HSE06 ΔSCF on r²SCAN+rVV10 geometries gives a C atom (in C4H10Al; bonded to 2 H, C and Al; C-C 1.54 Å, C-Al 1.97 Å) of the adsorbed product of the step O-H* + AlEt3 → O-AlEt2* + C2H6 on silanol-terminated SiO2 (α-cristobalite, (101) face) with 4.9 single ≡Si–OH sites per nm² (coverage 0.61 × 10¹⁴ cm⁻²) (remark: not checked against measurements; the product may have lower forms) a core-level C 1s binding-energy shift (relative to C bonded to 2 H, C and Al in gaseous AlEt3) of -0.38 eV.